crystal, case, functional, remark, result
pristine cobalt (0001) substrate, "surface Co atom (bonded to H and 9 Co; level with the adsorbate-free surface's top heavy atom; one of 2 alike) beside reacted B2H6 (split into B2H5 (on Co) and H (on Co)), coverage 1.19 per nm²", RPBE ΔSCF on r²SCAN+rVV10 geometries, "its lab check passed, but had no case like this; other products may be lower; about the mean of a spin-split line", ΔE_B(Co 2p3/2) relative to the substrate line -0.13 eV
"CoSi₂(111) without adsorbates, its outer trilayer consisting of one Co plane between two Si planes", "surface Co atom (bonded to 7 Si, and to C of the adsorbate; 0.5 Å below the adsorbate-free surface's top heavy atom) beside intact adsorbed acetylacetone (enol), coverage 0.91 per nm²", r²SCAN ΔSCF on r²SCAN+rVV10 geometries, "its lab check passed, but had no case like this", ΔE_B(Co 2p3/2) relative to the substrate line 0.00 eV; initial-state component of the Co 2p3/2 binding energy shift with respect to the substrate line 0.06 eV; final-state term of ΔE_B(Co 2p3/2) relative to the substrate peak -0.06 eV